Calculated properties

At the DFT-HSE06 level, zirconium-site yttrium paired with oxygen-site nitrogen in m-zirconia (charge +1, spin 1/2, on the O site with 3 Zr at a mean 2.09 Å, about C1 symmetry, nucleus: Zr with 7 O at 2.04 to 2.30 Å, 3.14 Å from the atom with the most spin) (remark: the isotropic part is numerically unsure by about 3 MHz; the isotropic part lacks core polarization) shows a ⁹¹Zr Fermi contact term A_iso of -16.3 MHz.